DFT results

## C14H21NO3 (P21)
r2SCAN+rVV10 results
electrons per atom (filled shells, N 2p): 4.0
band centre from the valence band top (filled shells, N 2p): -7.08 eV